Computed values

| Crystal | Symmetry | System | Functional | Remark | Result | measured |
|---|---|---|---|---|---|---|
| CsCl3 | R-3m | - | GGA-PBEsol | - | bulk modulus B 12 GPa | - |
| Al4Ni3Ag | Cmmm | - | SevenNet-l3i5 (machine-learned potential) | doubtful: it relaxed to a cell whose proportions differ from the given one's by over 8% | E_form -0.52 eV/atom | - |
| MoC | Cmcm | at 12 GPa | vdW-DF2 | - | mean atomic volume 11.4 Å³ per atom | - |
| Li2RbCs3P2 | Pm | - | AM05 | - | computed minimum direct band gap 0.954 eV | - |
| Mg3Rb2SiAs4 | C222 | - | GGA-PBEsol | - | electron effective mass m* 0.20 m_e | - |
| CdZn2CoMg2 | C2/m | - | PET-OMat-S (machine-learned potential) | - | GH 37.08 GPa; E_VRH 95.23 GPa; Poisson's ratio (Voigt–Reuss–Hill average) 0.284; speed of sound (longitudinal, polycrystalline) 4.623 km s⁻¹; shear sound speed (polycrystalline) 2.539 km s⁻¹; Debye temperature from elastic wave velocities 328.5 K | - |
| Sc2Se3 | Immm | - | r²SCAN | - | E − E(R-3) 8.94 meV/atom | - |
| Zr2HfY | P4/mmm | - | PET-OMat-S (machine-learned potential) | - | lowest optical phonon frequency at Γ (imaginary shown as negative) 69.11 cm^-1 | - |
| Nb3V2N5 | P-6m2 | - | PET-OMat-S (machine-learned potential) | without LO-TO splitting | highest-frequency Γ mode without LO–TO splitting 668 cm^-1 | - |
| AgInSnTe2Se2 | P1 | - | GGA-PBEsol | - | shear sound speed (polycrystalline) 1.565 km s⁻¹; Debye temperature from elastic wave velocities 166.7 K; reciprocal of the direction-averaged inverse hole effective mass 0.124 m_e | - |
| Hg2Cd2SSe3 | P3m1 | - | GGA-PBEsol | - | E_form -0.38 eV/atom | - |
| ZnPtTi4 | P4/mmm | - | GGA-PBEsol | - | bulk modulus B 144 GPa | - |
| GaRu2P | P4/mmm | - | GGA-PBEsol | - | room-temperature resistivity 6.3 μΩ·cm | - |
| PbZnSr2S4 | P2/m | - | GGA-PBEsol | - | electron effective mass m* 0.28 m_e | - |
| SnCsSb | R3m | - | PET-OMat-S+D3(BJ) (machine-learned potential) | - | bulk modulus B 23 GPa | - |
| NbTa2Si | Ama2 | biaxially strained by +0.5% in the (010) plane | HSE03+SOC | - | computed energy gap 0.00 eV | - |
| Ni2IrNb3 | P4/mmm | - | PET-OMat-S (machine-learned potential) | without LO-TO splitting | highest-frequency Γ mode without LO–TO splitting 217 cm^-1 | - |
| BaCa2LaAu | P4/mmm | - | MS-B86bl | - | DOS within ~0.2 eV of EF 1.046 states/eV per atom | - |
| ordered Mg0.5Cd0.5O | Pmmn | - | r²SCAN | - | mean atomic volume 11.3 Å³ per atom | - |
| MoSrAsO6 | P312 | - | PET-OMat-S (machine-learned potential) | - | C44 36.88 GPa; Poisson's ratio (Voigt–Reuss–Hill average) 0.340; speed of sound (longitudinal, polycrystalline) 5.494 km s⁻¹; shear sound speed (polycrystalline) 2.704 km s⁻¹; Debye temperature from elastic wave velocities 375.6 K | - |
| H4PbNCl3 | R3 | +2.25% [1-100]/[0001] shear strain | GGA-PBEsol | - | E_strain 0.289 meV/atom; stress in shear 0.218 GPa | - |
| TiIn2CaO6 | R3 | at 6 GPa | DD-r2SCANH | - | computed minimum direct band gap 5.465 eV | - |
| KBaAs | P63/mmc | - | GGA-PBEsol | - | mean atomic volume 32.2 Å³ per atom | - |
| B2BrI5 | Pm | at 4 GPa | HSE06+D3 | - | longest Br bond length in the first coordination shell 1.888 Å; (V − V0)/V0 -30.39 % | - |
| RuW3 | Immm | - | PET-OMat-S (machine-learned potential) | - | E_form 0.15 eV/atom | - |
| Zn3Mg4O7 | I4/mmm | biaxially strained by -3% in the (001) plane | HSE | - | computed energy gap 3.55 eV | - |
| GaAgLaCa | F-43m | - | HSEsol | - | computed energy gap 0.00 eV | - |
| La4O2TeS3 | Cm | - | r²SCAN | - | average distance between S and its 7 nearest neighbours 3.124 Å; average distance between Te and its 7 nearest neighbours 3.241 Å | - |
| AlY2Mg | Fm-3m | - | GGA-PBEsol | - | mean atomic volume 24.1 Å³ per atom | - |
| D022 Al3Ta | I4/mmm | - | HSE | doubtful: it includes the strain energy of another functional's geometry | E_form -0.40 eV/atom | formation enthalpy -95.3 kJ/mol, or -0.247 eV/atom (298 K, Knudsen effusion mass spectrometry) |
| Cu2MgSiS2Se2 | Fmm2 | - | DFT-LDA | - | computed energy gap 1.15 eV | - |
| CuPdScGe2 | I-4m2 | - | GGA-PBEsol | - | DOS within ~0.2 eV of EF 0.360 states/eV per atom; GH 39.72 GPa; E_VRH 107.7 GPa; C11 152.3 GPa; C12 97.00 GPa; C13 108.5 GPa | - |